First-principles data

| Compound | Space group | System | Method | Remark | Result |
|---|---|---|---|---|---|
| clean ($\bar{1}$11)-oriented monoclinic ZrO$_{2}$ surface | - | surface Zr atom (bonded to 6 O, and to N of the adsorbate; 1.4 Å below the adsorbate-free surface's top heavy atom; one of 2 alike) beside intact adsorbed benzotriazole, coverage 0.75 per nm² | r²SCAN on r²SCAN+rVV10 geometries | - | initial-state Bader charge of Zr (no core hole) 2.63 e; Bader charge on core-ionised Zr, counting the hole's positive charge 2.68 e; range of initial-state Zr 3d5/2 core-level shifts among like atoms (max − min) 0.10 eV |
| S segregated at the Σ5 (210)[001] symmetric tilt grain boundary in fcc Au | - | one solute atom per 0.76 nm² | PBEsol | only its sign in r2SCAN was checked against measurements | change in Griffith work of interfacial separation per solute atom (Rice-Wang, negative if embrittling), solute at the energetically preferred site on either fracture surface -1.45 eV |
| intermediate of the gas-phase ligand exchange MoH2(EtCp)2 + AlH3 → MoH3(EtCp) + AlH2(EtCp) | - | singlet, with both the old and the new bonds | ωB97X-D3(BJ) | - | Al-C bond distance (bond that forms during the reaction) 1.96 Å; Al-C Mayer bond order (bond formed by the reaction) 0.99 |
| surface reaction HCOOH* → CHOH* + O* over Ir(211) in the presence of 1.6 adsorbed acac groups per nm² | - | 1.82 nm² cell, acac: acetylacetonate | rev-vdW-DF2 | the layer has a lower arrangement that the search missed; counts from the reactant's rearranged layer; the top may be too high, as its layer is in a higher form than the reactant's; the search may have missed a lower arrangement of the layer | stretched O-C bond length in the TS geometry (bond breaking) 1.97 Å; magnitude of the imaginary frequency at the transition state in the rigid-slab approximation 355 cm^-1; net charge on the adsorbate at the saddle point (Bader partitioning) -0.63 e; ZPE correction to E$_{a}$,fwd -0.05 eV |
| H-covered Ge(001)-2×1 | - | reaction Cl(g) + H* → HCl(g) (abstraction by a radical) at a surface Sn atom next to Ge, 2.56 nm² cell | HSE06-D3(BJ)//r²SCAN+rVV10 | r2SCAN+rVV10 missed its lab check on barriers; no saddle was found | effective energy barrier including the desorption step (largest climb from any state to any later state) 0.24 eV |
| α-Al$_{2}$O$_{3}$(0001) bearing 15.3 bridging OH per nm² (hydroxylated) | - | reaction O-H* + (O)2GaEt* → (O)3Ga* + C2H6 (later ligand exchange; following O-H* + GaEt3 → O-GaEt2* + C2H6 and then O-H* + O-GaEt2* → (O)2GaEt* + C2H6; the grafted Ga is bonded to two O and one OH of the surface), 1.37 nm² cell | transition-state theory on HSE06-D3(BJ)//r²SCAN+rVV10 | r2SCAN+rVV10 missed its lab check on barriers | log₁₀[k(100 °C)/s⁻¹] for the barrier-crossing step -7.3; log₁₀[k(200 °C)/s⁻¹] for the barrier-crossing step -3.1; log₁₀[k(300 °C)/s⁻¹] for the barrier-crossing step -0.3; log₁₀[k(400 °C)/s⁻¹] for the barrier-crossing step 1.7 |
| Si(111)-H (one H per top Si atom) with Cl substituted for H at 5.2 nm⁻² | - | one impact of a neutral 50 eV Ar atom, incident along the normal, on a line that passes 1.16 Å from Cl 2.0 Å above the top and 1.16 Å from Si 0.1 Å below the top, slab at 0 K | r²SCAN molecular dynamics | one trajectory, not a mean | r$_{min}$(projectile–Cl) over the trajectory 1.62 Å; r$_{min}$(projectile–H) over the trajectory 2.32 Å; r$_{min}$(projectile–Si) over the trajectory 1.61 Å; peak recoil kinetic energy of any single Si atom in the slab 6.98 eV; peak recoil kinetic energy of any single Cl atom in the slab 13.39 eV; peak recoil kinetic energy of any single H atom in the slab 0.99 eV |
| bare Pt(111) | - | recoil ejection of Pt from the surface, kick along the outward normal to the Pt atom, which has 9 Pt-Pt bonds to the surface and is outermost, 0.80 nm² cell at 0 K, one trajectory after a recoil of 7.781 eV | r²SCAN molecular dynamics | - | ΔE$_{pot}$(t = 204.23 fs) 6.83 eV; ΔE$_{pot}$(t = 270.23 fs) 6.96 eV |
| adsorbed Mo monomer on I-modified Cu(111) (¼ ML I) | - | - | RPBE | the same calculation in r2SCAN+rVV10 missed its lab check on metal adatoms; the adatom is metastable, as it's lower once it enters or rearranges the surface; the added element's arrangement is assumed | adsorption energy relative to the free atom (negative = bound) -3.323 eV |
| solid Gd(C5H4SiMe3)3 (C5H4SiMe3 has SMILES C[Si](C)(C)c1cc[cH-]c1) | - | molecular crystal, space group Pbca, 8 formula units per primitive cell | r²SCAN+rVV10//rev-vdW-DF2 | the same calculation in rev-vdW-DF2 missed its lab check on differences between like compounds | static sublimation energy without vibrational contributions 154.5 kJ mol⁻¹; ΔH$_{sub}$(298 K) estimated as ΔE$_{static}$ − 2RT 149.5 kJ mol⁻¹ |
| β-Si3N4(0001) with 6.0 Si-H and 6.0 NH per nm² | - | etch step (*N)2(*NH)SiH + HF(g) + HF(g) → (*N)2(*NH)SiF + HF(g) + H2(g) (HF replacing H, with a second HF as the proton's relay), 1.50 nm² cell | HSE06-D3(BJ)//r²SCAN+rVV10 | - | E$_{LUMO}$ of the reacted slab (E$_{vac}$ = 0, any gas product removed) -0.93 eV |
| HfOF$_{2}$ (amorphous) | - | reaction Hf(NMe2)3* + F* + HNMe2(g) → Hf(NMe2)4* + HF(g) at a top Hf atom (originally bonded to 6 F), 1.39 nm² cell | rev-vdW-DF2//r²SCAN+rVV10 | not checked against measurements; one site of one small amorphous model | ligand-uptake reaction energy 1.51 eV |
| Pca2₁ Hf$_{0.5}$Zr$_{0.5}$O$_{2}$ with Si on 3.12% and Ce on 3.12% of the cation sites | - | stress-free, one quasi-random Hf15Zr15SiCeO64 cell | r²SCAN+rVV10 | not checked against measurements | mean high-frequency relative permittivity 4.94 |
| hydroxylated wurtzite ZnO(0001), with 5.6 bridging OH per nm² | - | Al atom (in AlCl2; bonded to 2 Cl, and to 2 O of the surface) of reacted AlCl3 (split into AlCl2 (on O and Zn) and Cl (on Zn)), coverage 0.92 per nm² | PBEsol ΔSCF on r²SCAN+rVV10 geometries | not checked against measurements; the slab has an unscreened polarization field; other products may be lower | Al 2p3/2 binding energy shift relative to Al bonded to 3 Cl in gas-phase AlCl$_{3}$ -4.71 eV |
| Al$_{3}$Ni$_{2}$ | P$\bar{3}$m1 | yttrium replacing aluminum (Y$_\text{Al}$), the lowest of the inequivalent sites | PBEsol on r²SCAN geometries | not checked against measurements | solution energy of Y relative to bulk Y and bulk Al 1.65 eV |
| clean, dimerized Si$_{0.5}$Ge$_{0.5}$(100) with p(2x2) dimer buckling | - | surface Si atom (bonded to Si and 2 Ge, and to C of the adsorbate; 0.7 Å below the adsorbate-free surface's top heavy atom) beside intact adsorbed CO, coverage 0.82 per nm² | r²SCAN+rVV10 | one random arrangement of the alloy | Si-Si bond distance 2.37 Å; smallest bonded Si–Ge distance 2.43 Å; length of the longest silicon–germanium bond 2.53 Å; r(Si_surf–C_ads) 1.84 Å |
| reaction Si2Cl6* → 2 SiCl3* on Si-terminated CoSi2(111) precovered with 3.4 acac per nm² | - | 1.49 nm² cell, acac: acetylacetonate | harmonic transition-state theory on rev-vdW-DF2 | this method missed its lab check on clean surfaces' barriers; the surface itself rearranges; the layer rearranges into a lower form than its reference; the layer has a lower arrangement that the search missed; counts from the reactant's rearranged layer; the top may be too high, as its layer is in a higher form than the reactant's; the barrier may be too low, as DFT didn't follow the whole path; may be too fast, as any rise to the separated fragments isn't counted | log10(k$_{f}$/s⁻¹) at 200 °C -1.4; log10(k$_{f}$/s⁻¹) at 300 °C 1.3; log10(k$_{f}$/s⁻¹) at 400 °C 3.2 |
| IGZO | R3m | calcium replacing gallium (Ca$_\text{Ga}$), with the pure elements as reservoirs | HSE06 | a lower state may be missing; not checked against measurements | ΔE$_{f}$(q = +1) with the Fermi energy at the VBM 0.74 eV |
| S at a Cu site of the [001] Σ5 (310) symmetric tilt grain boundary in θ-CuAl$_{2}$ | - | one solute atom per 0.91 nm² | RPBE | not checked against measurements; the solute relaxes over 1 Å off that site | segregation energy from its most stable form, off the lattice sites beside an empty Cu site, in bulk CuAl2 (negative if bound) (most stable site) -0.66 eV |
| adsorbate-free α-MoO$_{3}$(010) | - | etch step F2(g) → F (near the surface, with no covalent bond to it) + F (on 1 Mo) (F2 breaking its F-F bond), 1.29 nm² cell | transition-state theory on ωB97M-V//r²SCAN+rVV10 | not checked against measurements; the slab may be too thin | log10 of the reaction rate per free site (s⁻¹) from the gas at 1 Torr and 25 °C -21.9; log10 of the reaction rate per free site (s⁻¹) from the gas at 1 Torr and 250 °C -11.4; log10 of the reaction rate per free site (s⁻¹) from the gas at 1 Torr and 600 °C -5.7 |
| amorphous In-Ga-Zn oxide (In:Ga:Zn = 2:1:1) | - | O atom (of those within 4 Å) whose 1s level changes most at an O vacancy holding one H (charge -1; with two electrons trapped on metals) | HSE06 on r²SCAN geometries | such values missed their lab check; a learned potential made the glass; most sites may ionize in a larger cell; some sites aren't minima in HSE06; some sites include a lasting rearrangement of the glass; most sites are probably less stable than at charge +1 | ¹⁷O NQCC magnitude abs(C_Q), averaged over the 5 sites where it is bonded to 3 In 5.64 MHz; ¹⁷O NMR quadrupolar coupling magnitude abs(C_Q), averaged over the 3 sites with 3 O–In and 1 O–Zn bonds each 2.19 MHz; average absolute quadrupolar coupling constant C_Q of O-17, 5 sites bonded to 1 In, 1 Ga and 1 Zn 4.45 MHz |
| amorphous indium gallium zinc oxide with an atomic ratio of In:Ga:Zn = 1:4:1 | - | O atom (bonded to 2 In and 2 Ga at 1.87 to 2.21 Å), defect-free, quenched sample 7 | r2SCAN | such values missed their lab check; a learned potential made the glass | ¹⁷O QCC (C_Q) -2.86 MHz; η (EFG) 0.53 |
| hafnium dioxide | Pca2$_{1}$ | lanthanum-zirconium pair (La$_\text{Hf}$–Zr$_\text{Hf}$), charge 0, spin 1/2, about C1 symmetry, nucleus: Hf with 7 O at 2.02 to 2.25 Å, 2.1 Å from the atom with the most spin | HSE06 | a lower, rearranged state exists; the electron may be partly the host's own | spin density integrated over the atom's Voronoi cell -0.012 electrons; s-projected spin magnetization within the atom's PAW sphere -0.001 electrons; integrated d spin density inside the atomic PAW sphere -0.012 electrons |
| fully H-covered Ge(111) (one terminal H per top Ge) | - | surface Ge atom (bonded to 3 Ge, and to Si of the adsorbate; 0.1 Å above the adsorbate-free surface's top heavy atom) beside the adsorbed product of the step Ge-H* + SiMe3(NMe2) → Ge-SiMe3* + HNMe2, coverage 0.80 per nm² | r²SCAN ΔSCF on r²SCAN+rVV10 geometries | its lab check passed, but had no case like this; a 3p hole stands in for the 3d one; the product may have lower forms | BE(Ge 3d5/2) relative to E$_{vac}$ of the surface prior to adsorption (single-line experimental calibration) 33.67 eV; germanium 3d5/2 core-electron binding energy shift (ΔCEBE) from the same level in the substrate -0.10 eV; Ge 3d5/2 BE shift from the substrate line (initial-state part only) -0.18 eV; final-state (screening) contribution to the Ge 3d5/2 binding energy shift from the substrate line 0.08 eV |
| amorphous In-Ga-Zn oxide (In:Ga:Zn = 2:1:3) | - | Ga atom (bonded to 5 O; 3.99 Å from the defect) at an O vacancy holding one H (charge +1; as H on metal; the missing O was bonded to 1 Ga and 2 Zn; nearest metals Ga at 1.8 Å, Zn at 1.9 Å, Zn at 2.1 Å, Zn at 2.9 Å and Ga at 3.3 Å) | HSE06 on r²SCAN geometries | such values missed their lab check; a learned potential made the glass | ⁷¹Ga C_Q 18.4 MHz |
| amorphous In-Zn oxide (In:Zn = 1:1) | - | O atom (bonded to 3 In and 1 Zn; 3.10 Å from the defect) at an O vacancy holding two H (charge +2; as one H on metal and a hydroxyl; the missing O was bonded to 2 In and 2 Zn; nearest metals Zn at 1.9 Å, In at 2.1 Å, Zn at 2.6 Å, In at 3.0 Å and In at 3.6 Å) | LAK on r²SCAN geometries | such values missed their lab check; a learned potential made the glass; the sign means little, as η is near 1 | ¹⁷O QCC (C_Q) 3.35 MHz |
| TaN | P-6m2 | free-standing 1.56 nm diameter [2-1-10] nanowire, 52 atoms per repeat, as Ta26N26, 300 K, current along the wire, by projection on atomic spheres | r2SCAN | magnetic here, unlike the bulk, perhaps spuriously; another spin state competes | proportion of the total ballistic conductance G$_{bal}$ on atoms with reduced coordination 70.0 % |
| single interstitial Ru atom in a-Sc$_{2}$O$_{3}$ | - | charge +2, mean over cells | PBEsol on r²SCAN geometries | not checked against measurements; a learned potential made the glass; a lower path may be missing; the glass settles at the lowest site, which raises the barrier | ΔE‡ for 10 Å migration from the lowest-energy site 2.95 eV |
| pristine (110) face of NiAl | - | ordered monolayer of the phosphonic acid C18H39O3P (R-PO(OH)2 → RPO3H* + ½ H2, R = octadecyl), 4.33 molecules per nm², 1 per cell | rev-vdW-DF2 | this kind of calculation missed its lab check | molecular layer thickness, taken as the vertical distance from the uncoated surface's top atom to the layer's top atom, H not counted 21.1 Å |
| 4H-SiC | P63mc | Ga on Si's site next to a vacancy of Si, on the hexagonal site of Si and the hexagonal site of Si, net spin 1 μB at charge 0 and 2 μB at charge -1, in a metastable form at charge -1 | r2SCAN | the same atoms are lower as another defect; may be a broken-symmetry spin state; the spin is unsure; the pair isn't bound at some charges; such values missed their lab check | Franck–Condon shift d$_{FC}$ in charge state 0, from the geometry of charge state -1 0.20 eV; Huang–Rhys factor S for relaxation in charge state 0 from the geometry of charge state -1 3.2; effective mode energy in charge state 0, one-dimensional 0/-1 configuration coordinate 46 meV; Franck–Condon shift d$_{FC}$ in charge state -1, from the geometry of charge state 0 0.23 eV; Huang–Rhys factor S for relaxation in charge state -1 from the geometry of charge state 0 3.6; effective mode energy in charge state -1, one-dimensional 0/-1 configuration coordinate 49 meV |
| reaction Rh(CH2CHCHCH2)(Cp)* → Rh(CH2CHCCH2)(Cp)* + H* on Rh(111) precovered with 1.9 (Cp) per nm² | - | 1.57 nm² cell | optB88-vdW//rev-vdW-DF2 | the same calculation in rev-vdW-DF2 missed its lab check on clean surfaces' barriers; DFT didn't follow the whole path; it binds differently on the clean surface | E$_{TS}$(covered) − E$_{TS}$(clean), both relative to the gas phase 1.30 eV |
| V2AlC | P63/mmc | Ag migration by the vacancy mechanism, on Al's site, paired with a vacancy of Al | optB86b-vdW on r²SCAN geometries | the same calculation in r2SCAN missed its lab check | activation energy of diffusion at a fixed vacancy concentration 0.81 eV |